Compound  Space group  System  Method  Remark  Result
NO adsorbate layer on the N termination of ε-TaN(10-11)  -  surface cell area 1.12 nm²  RPBE//rev-vdW-DF2  not checked against measurements; the surface itself rearranges  mean adsorption energy per adsorbate (negative if bound) (5.4 per nm²) -2.57 eV
O vacancy with 2 added H atoms near the amorphous Al2O3/amorphous InGaZnO4 interface  -  in the amorphous InGaZnO4, 1.6 Å away from interface 2  hybrid DFT (HSE06)  one site in one model; the passivant doesn't stay bonded at the defect  net spin moment (charge state 0) 0.00 μB
aqueous cleavage of the B-O bond of [B(OH)F2-OSiH3]⁻ (a cluster model of borosilicate glass) by water (helped by H3PO4)  -  dissociative mechanism, 3 additional explicit waters, etchant concentration 1 mol/L  PBE0-D3(BJ)/SMD//B3LYP-D4  this method missed its lab check  Gibbs energy of the reactant complex relative to the separated reactants (25 °C) -1.2 kJ/mol; Gibbs energy of the first transition state relative to the separated reactants (B-O breaks and H transfer, 25 °C) 66.9 kJ/mol; Gibbs energy of the intermediate relative to the separated reactants (with the bond broken and nothing in its place, 25 °C) 51.8 kJ/mol; Gibbs energy of the product complex relative to the separated reactants (25 °C) 5.0 kJ/mol
monoclinic hafnia  P2_1/c, monoclinic  C_O center, charge +1, spin 1/2, on the O site with 3 Hf at a mean 2.08 Å, about C1 symmetry, nucleus: O with 1 C at 1.46 Å and 3 Hf at 2.20 to 2.22 Å, 1.46 Å from the atom with the most spin  hybrid DFT (HSE06)  -  net p spin on the atom (in its PAW sphere) 0.041 electrons
substitutional chlorine impurity (Cl_O) in low-density (4.75 g cm⁻³) amorphous InGaZnO4  -  charge +1, as a chloride ion, with Cl bonded to Ga at 2.40 Å, In at 2.49 Å, In at 2.77 Å  DFT (r2SCAN)  a learned potential made the glass  highest harmonic wavenumber of the defect's atoms, with the host held 290 cm-1; Bader charge of that Cl -0.64 e
aqueous reaction Si(NHSiH3)3-NH2 + HF + H3O⁺ (Si–N cleavage, silicon nitride cluster model)  -  with 3 extra water molecules treated explicitly, 1 mol L⁻¹ preassembled etchant, via an associative pathway  LC-ωPBE-D3(BJ)/SMD//B3LYP-D4  this method missed its lab check  Gibbs energy of the reactant complex relative to the separated reactants (25 °C) -33.1 kJ/mol; Gibbs energy of the first transition state relative to the separated reactants (Si-F forms and 2 H transfers, 25 °C) -4.4 kJ/mol; Gibbs energy of the first intermediate relative to the separated reactants (adduct, 25 °C) -54.2 kJ/mol; Gibbs energy of the second transition state relative to the separated reactants (H transfer, 25 °C) -52.3 kJ/mol; Gibbs energy of the second intermediate relative to the separated reactants (adduct, 25 °C) -74.7 kJ/mol; Gibbs energy of the third transition state relative to the separated reactants (Si-N breaks, 25 °C) -28.5 kJ/mol
the gas-phase dissociation ZrCl2(OMe) → ZrCl(OMe) + Cl  -  -  ωB97M-V//ωB97X-D3(BJ)  not checked against measurements; a ground state's spin is unsure  bond dissociation energy at 0 K 5.42 eV
Al3Nb  I4/mmm  interstitial Al, D022 structure  r2SCAN + transition-state theory with r2SCAN vibrations  this method missed its lab check on diffusion in compounds  log10 of the defect's own diffusion coefficient in cm²/s at 300 °C (along c) -15.9
gas-phase reaction ZnCl2(NHMe2) → ZnCl2 + HNMe2  -  -  CCSD(T)//PBE0-D3(BJ)  not checked against measurements  bond dissociation enthalpy at 298 K 113.3 kJ/mol
m-Hf0.5Zr0.5O2 (001) slab in vacuum (P21/c, 6 cation layers)  -  lateral cell dimensions optimized, areas counted as cut, Hf and Zr on alternating atomic planes, nothing adsorbed  one-shot HSE06 on r2SCAN+rVV10 orbitals and geometries  not checked against measurements  energy of the crystal that it was cut from relative to the bulk monoclinic (P21/c) phase 0.1 meV per cation
W  Im-3m  step along [1-11] on the (110) surface, unreconstructed, one layer high, from the vicinal (3 2 -1) surface with terraces 6.4 Å wide  LDA on rescaled PBEsol geometries  such dipoles came out smaller than the few measured ones  step dipole moment per period (positive if it lowers the work function) 0.174 D
bare C54-TiSi2(001)  -  C atom (in C4F3; bonded to 2 C, and to Si and Ti of the surface) of reacted hexafluorobutadiene (split into C4F3 (on Si and Ti) and 3 × F (on Ti)), coverage 0.64 per nm²  PBEsol ΔSCF on r2SCAN+rVV10 geometries  not checked against measurements; the thin slab distorts; the surface is metastable, as it has a lower form; other products may be lower  core-level C 1s binding-energy shift (relative to C bonded to 2 C and F in gaseous C4F6, after adding the adsorbate-free surface's work function) -6.47 eV